First-principles data

clinopyroxene magnesium metagermanate / r2SCAN / net magnetic moment: 0.00 μB per atom